Task: estimate the r²SCAN result for PdSi2Sr2 in No. 12.
Answer: ρλ product along the least favorable axis 104 ×10⁻¹⁶ Ω m²

Q: What does r²SCAN give for B4LaMn4 in No. 13?
A: The ρλ product along the least favorable axis is 33.9 ×10⁻¹⁶ Ω m².

Q: What does r²SCAN give for La8MgAl2 in Immm?
A: The ρλ product along the least favorable axis is 23.8 ×10⁻¹⁶ Ω m².

Q: What does r²SCAN give for K3O4Tl2 in No. 15?
A: The ρλ product along the least favorable axis is 335 ×10⁻¹⁶ Ω m².